First-principles data

Compound	Space group	Functional	Computed energy gap [eV]
monoclinic CdSbS2Br	C2/m	HSE06@PBE	2.27